First-principles data

| Formula | System | Theory | Remark | Result |
|---|---|---|---|---|
| electron-impact ion-pair formation from gas-phase SnH₂I₂ giving SnHI₂⁺ and H⁻ | - | CCSD(T)//ωB97X-D3(BJ) | not checked against measurements | thermochemical threshold energy at 0 K 9.76 eV |
| H–Si(100)(2×1) with one Si–H bond per dimer atom | band of the Mo-Cl stretch of Cl bonded to Mo (mixed with the skeletal bend at Mo bonded to Cl, two O and Si; one mode per cell) at the reacting site after the step Si-H* + MoO2Cl2 → Si-MoO2Cl* + HCl, 1.2 nm² cell | r2SCAN+rVV10 | the product may have lower forms | mean length of the stretching bonds 2.259 Å; Cartesian force constant between the bond's two atoms (along the bond) 16.0 eV/Å²; share of the named motion in the band 77 % |
| the gas-phase abstraction CuCl + SiCl3 → Cu + SiCl4 | - | ωB97X-D3(BJ) | - | Cu-Cl distance (reacting bond in the first reactant) 2.08 Å; Cu-Cl Mayer bond order (reacting bond in the first reactant) 0.94; Hirshfeld charge on the Cu in the first reactant 0.42 e |
| surface reaction CCHC_ads → CHC_ads + C_ads over Rh(111) | - | rev-vdW-DF2 | - | C-C distance in the transition state (breaking bond) 2.15 Å; magnitude of the transition state's imaginary frequency (rigid slab) 332 cm-1; net Bader charge on the adsorbate in the transition state -0.67 e; zero-point correction to the forward barrier -0.09 eV |